Calculated properties

OH-terminated amorphous MoO3 (4.1 groups/nm², a model for natively oxidized Mo) relative to OH-terminated amorphous SiO2 (4.1 groups/nm²), initial uptake of HfCl4 after the inhibitor butylphosphonic acid (100 Pa; a full layer wherever it stays), p_precursor = 10 Pa by transition-state theory on rev-vdW-DF2//r²SCAN+rVV10 (no better than guessing on published processes) (remark: this method missed its lab check on sticking probabilities; first steps on ideal surfaces, not a film's selectivity; one patch of a glass that a learned potential made; the slab has a lower form; this approach missed its lab check on selectivity; uptake on SiO2 may be too high; uptake on oxidised Mo is rough) → orders of magnitude in uptake-rate ratio, oxidized Mo over SiO2, at 150 °C 0.0, orders of magnitude in uptake-rate ratio, oxidized Mo over SiO2, at 250 °C 0.0, orders of magnitude in uptake-rate ratio, oxidized Mo over SiO2, at 350 °C 0.0